DFT results

MoCl4* → MoCl3* + Cl* on Mo(110) already carrying 10.7 × 10¹⁴ H adatoms/cm², simulation cell of 1.12 nm² in the surface plane by rev-vdW-DF2 (remark: this method missed its lab check on clean surfaces' barriers; it may split as it lands) -> reaction barrier measured from the adsorbed reactant 0.24 eV